Simulation summary

| formula | system | method | remark | harmonic wavenumber [cm-1] |
|---|---|---|---|---|
| OH-terminated α-cristobalite SiO2(101) with 4.9 single Si-OH groups per nm² | band of the antisymmetric Hf-O stretch of OH bonded to Hf (one mode per cell) at the reacting site before the step Hf-O-H* + Zr(NMe2)4 → Hf-O-Zr(NMe2)3* + HNMe2 (earlier: HfCl4 binds at O-H and loses Cl as HCl, then H2O replaces the grafted group's Cl with OH, releasing HCl (three times)), 1.6 nm² supercell | rev-vdW-DF2 | such values missed their lab check in r2SCAN+rVV10; less sure, as it couples to atoms that were held | 534 |